Calculated properties

## HF attack on Si(OH)F₂-OH in water with cleavage of the Si-O bond, 3 added explicit waters, c(etchant) = 1 mol/L, along the associative path
PBE0-D3(BJ)/SMD//B3LYP-D4 results
remark: this method missed its lab check; in ωB97M-V/SMD it lies below a neighboring minimum, so is no barrier from that side
ΔG(separated reactants → TS2) at 25 °C (H transfer): 10.6 kJ mol⁻¹

## oxidation of the Si–H bond in the silicon cluster model Si(SiH₃)₃–H by HO₂⁻ in aqueous solution, 2 additional explicit water molecules, 1 M etchant, stepwise oxidation
ωB97M-V/C-PCM//B3LYP-D4 results
remark: this method missed its lab check; probably too high, as this functional overestimates saddles with a long O-O bond
ΔG‡ of TS2 for H transfer with O–H formation, Si–H cleavage and O–O cleavage at 25 °C, measured from the separated reactants: 88.8 kJ mol⁻¹

## the aqueous cleavage of the Si-N bond of SiF3-NHCH3 (a cluster model of SiCN) by OH⁻, 3 further explicit waters, etchant at 1 mol/L, associative path
ωB97M-V/SMD//B3LYP-D4 results
remark: this method missed its lab check; in ωB97M-V/SMD it lies below a neighboring minimum, so is no barrier from that side
G_rel of the 2nd TS (2 H transfers, T = 25 °C, zero at isolated reactants): 12.2 kJ mol⁻¹

## aqueous HF etching of the Si–Si bond in SiH₂(NH₂)-SiH₃, a cluster model of Si-rich nitride, 3 added explicit waters, c(etchant) = 1 mol/L, along the associative path
ωB97M-V/SMD//B3LYP-D4 results
remark: this method missed its lab check; in ωB97M-V/SMD it lies below a neighboring minimum, so is no barrier from that side; a structure keeps a stray imaginary mode
G(TS2) − ΣG(isolated reactants) for the Si–O bond-forming step at 25 °C: -0.2 kJ mol⁻¹

## the aqueous cleavage of the Zr-O bond of Zr(OH)3-OZr(OH)3 (a cluster model of ZrO2) by two HF, 3 further explicit waters, etchant at 1 mol/L, its parts already together, a path on which the metal first binds the new group
ωB97M-V/C-PCM//B3LYP-D4 results
remark: this method missed its lab check; the vibrations don't confirm a saddle; includes the metal's uptake of water; the metal may hold too few waters; forms with a further bridge, which can be much lower, were left out
ΔG(separated reactants → TS2) at 25 °C (H transfer): -149.1 kJ mol⁻¹

## Si–Si bond cleavage in the silicon cluster model SiF₃-SiF₃ by HF in water, 3 added explicit waters, c(etchant) = 1 mol/L, along the associative path
r2SCAN-D4/SMD//B3LYP-D4 results
remark: this method missed its lab check; no saddle was found, so a constrained structure stands in for it
G(TS2) − G(separated reactants) for the Si–Si bond-breaking step at 25 °C: 42.7 kJ mol⁻¹

## aqueous cleavage of the Si-O bond of Si(OH)2-O in the ring Si(OH)2O(SiH2O)3 (a cluster model of SiO2) by HF with H3PO4, 3 more waters included explicitly, 1 mol dm⁻³ etchant with its components already associated, proceeds associatively
PBE0-D3(BJ)/SMD//B3LYP-D4 results
remark: this method missed its lab check; in ωB97M-V/SMD it lies below a neighboring minimum, so is no barrier from that side
Gibbs energy of the Si–O cleavage/H-transfer transition state TS2 at 25 °C relative to the reactants at infinite separation: 44.6 kJ mol⁻¹

## the aqueous oxidation of the Si-H bond of Si(SiH3)(CH3)(OH)-H (a cluster model of silicon with carbon) by peracetic acid, 3 further explicit waters, etchant at 1 mol/L, multistep oxidation
LC-ωPBE-D3(BJ)/SMD//B3LYP-D4 results
remark: this method missed its lab check; in ωB97M-V/SMD it lies below a neighboring minimum, so is no barrier from that side
G_rel of the 2nd TS (2 H transfers, T = 25 °C, zero at isolated reactants): 79.1 kJ mol⁻¹

## Si-N bond breaking by H2O (NH₃-assisted, aqueous, Si3N4 cluster model Si(NH₂)₂F-N(SiH₃)₂), 3 added explicit waters, c(etchant) = 1 mol/L, along the associative path
ωB97M-V/SMD//B3LYP-D4 results
remark: this method missed its lab check; in ωB97M-V/SMD it lies below a neighboring minimum, so is no barrier from that side
ΔG(separated reactants → TS2) at 25 °C (H transfer): 35.8 kJ mol⁻¹
Gibbs free energy change at 25 °C from the isolated reactants to the third transition state (transfer of hydrogen): 22.6 kJ mol⁻¹
G(TS4) − G(separated reactants) for H transfer at 25 °C: 33.2 kJ mol⁻¹
Gibbs free energy of TS6 relative to separated reactants (H transfer, 25 °C): 26.4 kJ mol⁻¹

## aqueous-phase scission of the Si-O linkage by F⁻ in the Si(CH₃)F₂-OSiH₃ cluster representing a low-κ organosilicate dielectric, 3 added explicit waters, c(etchant) = 1 mol/L, along the associative path
ωB97M-V/C-PCM//B3LYP-D4 results
remark: this method missed its lab check; no saddle was found, so a constrained structure stands in for it
G(TS2) − G(separated reactants) for the Si–O bond-breaking step at 25 °C: 75.9 kJ mol⁻¹

## HF₂⁻ attack on a Ge(OH)₃-OGe(OH)₃ cluster representing GeO₂ with Ge–O bond rupture in aqueous medium, with 1 more explicit water and 1 M etchant, adduct-forming associative path
PBE0-D3(BJ)/SMD//B3LYP-D4 results
remark: this method missed its lab check; in ωB97M-V/SMD it lies below a neighboring minimum, so is no barrier from that side; with so few waters the separated reactants lie too high, so the etchant seems too reactive
ΔG(separated reactants → TS2) at 25 °C (H transfer): 7.2 kJ mol⁻¹

## aqueous SiF₃-OSiH₃ + H₃PO₄ reaction (Si–O cleavage, SiO₂ cluster model), without additional explicit water molecules, etchant 1 mol L⁻¹, associative route
PBE0-D3(BJ)/SMD//B3LYP-D4 results
remark: this method missed its lab check; in ωB97M-V/SMD it lies below a neighboring minimum, so is no barrier from that side
ΔG(separated reactants → TS2) at 25 °C (H transfer): 41.6 kJ mol⁻¹

## the aqueous cleavage of the V-O bond of VO(OH)2-OVO(OH)2 (a cluster model of V2O5) by HF with H3O⁺, 3 further explicit waters, etchant at 1 mol/L, its parts already together, a path on which the metal first binds the new group
ωB97M-V/C-PCM//B3LYP-D4 results
remark: this method missed its lab check; no saddle was found, so a constrained structure stands in for it; a structure keeps a stray imaginary mode; includes the metal's uptake of water; the metal may hold too few waters; forms with a further bridge, which can be much lower, were left out
G(TS2) − G(separated reactants) for the V–O bond-breaking step at 25 °C: 36.2 kJ mol⁻¹

## H₃O⁺-assisted cleavage of the Si–O bond by HF in water for the Si(GeH₃)₃-OH cluster model of SiGe, 3 more waters included explicitly, 1 mol dm⁻³ etchant with its components already associated, proceeds associatively
ωB97M-V/SMD//B3LYP-D4 results
remark: this method missed its lab check; no saddle was found, so a constrained structure stands in for it
G(TS2) − G(separated reactants) for the Si–O bond-breaking step at 25 °C: 39.6 kJ mol⁻¹

## water-induced Ge–O bond scission in aqueous Ge(OH)₃-OGe(OH)₃ (a molecular model of GeO₂), associative pathway in pure water, 6 extra explicit H2O
LC-ωPBE-D3(BJ)/SMD//B3LYP-D4 results
remark: this method missed its lab check; in ωB97M-V/SMD it lies below a neighboring minimum, so is no barrier from that side
ΔG(separated reactants → TS2) at 25 °C (H transfer): 27.4 kJ mol⁻¹
Gibbs free energy change at 25 °C from the isolated reactants to the third transition state (transfer of hydrogen): 31.3 kJ mol⁻¹

## aqueous-phase Si-O bond breaking of the silylated oxide or low-k film cluster model Si(OH)₃-OSi(CH₃)₃ by HF, 3 added explicit waters, c(etchant) = 1 mol/L, along the associative path
ωB97M-V/C-PCM//B3LYP-D4 results
remark: this method missed its lab check; in ωB97M-V/SMD it lies below a neighboring minimum, so is no barrier from that side
ΔG(separated reactants → TS2) at 25 °C (H transfer): 47.0 kJ mol⁻¹